{"compound": "SnAg₂Te₃", "space_group": "Fdd2, orthorhombic", "method": "PET-OMat-S (machine-learned potential)", "volume [Å³/atom]": 34.5}
{"compound": "SiGe₃C₄", "space_group": "Cm, monoclinic", "method": "r2SCAN", "volume [Å³/atom]": 11.5}
{"compound": "TaWSi", "space_group": "P-62m", "method": "PBEsol", "volume [Å³/atom]": 15.2}
{"compound": "AgPdSrBa", "space_group": "C2, monoclinic", "method": "PBEsol", "volume [Å³/atom]": 29.7}